First-principles data

- rock-salt BaO: WC computed E_g 1.89 eV [experiment: band gap = 4.0 eV (rocksalt)]
- Li₂O in Fm3̄m, +2% biaxial strain in (001), no Poisson relaxation: HSE computed E_g 6.50 eV [experiment: unstrained Li2O (Fm-3m): band gap = 8.0 eV (single crystal)]